Simulation summary

GLLB-SC predicts that ordered Sn0.2Si0.3Ge0.5 (space group No. 44) (remark: doubtful) has an electron band mass of 0.25 m₀.

DFT-PBE gives beta-tellurium trioxide a D_calc of 5.988 g/cm3. Experiment gives it a density of 5.07 g/cm³.